First-principles data

2H-AlN, vanadium atom occupying an aluminum lattice site, in the q = +2 charge state; HSE; on-site force constant of V (softest direction) 34.0 eV/Å²; on-site force constant of V (intermediate direction) 39.6 eV/Å²; on-site force constant of V (stiffest direction) 39.6 eV/Å²